First-principles data

Ni4Si3Ge in Pm
functional: GFN1-xTB (tight binding)
remark: doubtful: it relaxed to a cell whose proportions differ from the given one's by over 8%
K0: 91 GPa

B2 KCl
functional: PBE
K0: 20 GPa
experimental value: bulk modulus = 28.7 GPa (B2, high-pressure phase, extrapolated to zero pressure, static compression)

TaNbAsP in Pmm2, superlattice with 1/1 periodicity
functional: PET-OMat-S (machine-learned potential)
K0: 181 GPa

In2AlGaO6 in P-6m2, 1 + 1 superlattice
functional: MACE-MPA-0+D3(BJ) (machine-learned potential)
K0: 176 GPa

Zr2Ta2Si3Ge in Pm
functional: PET-MAD-S 1.6 (machine-learned potential)
K0: 142 GPa

Zr2Sn2S4SeTe3 in Pm, superlattice with 2/2 periodicity
functional: SevenNet-0 (machine-learned potential)
K0: 23 GPa

Cd2Hg2S3Se in Amm2, superlattice with 1/1 periodicity
functional: PET-OMat-S (machine-learned potential)
K0: 49 GPa

In4AlGaSb6 in P3m1, superlattice with 1/1 periodicity
functional: PET-OMat-S (machine-learned potential)
K0: 38 GPa

Ge2S3Se in P3m1
functional: PET-MAD-S 1.6+D3(BJ) (machine-learned potential)
K0: 41 GPa

AgNi2Sn in Pmm2
functional: MACE-MPA-0 (machine-learned potential)
K0: 118 GPa

WMoSe2S2 in P-6m2, 2 + 2 superlattice
functional: GFN1-xTB (tight binding)
K0: 54 GPa

Ni2MnFe in P-6m2, superlattice with 1/1 periodicity
functional: MEAM (force field)
K0: 170 GPa

Ta2Nb2C2TeS in Pmn21, 2 + 2 superlattice
functional: PET-OMAD-S (machine-learned potential)
K0: 211 GPa

CoPtCu2 in P4mm
functional: PET-OMat-S (machine-learned potential)
K0: 171 GPa

Al2AsP in P3m1, 3 + 3 superlattice
functional: GFN1-xTB (tight binding)
K0: 69 GPa

CoPd2Ni2 in R3m
functional: EAM (force field)
K0: 157 GPa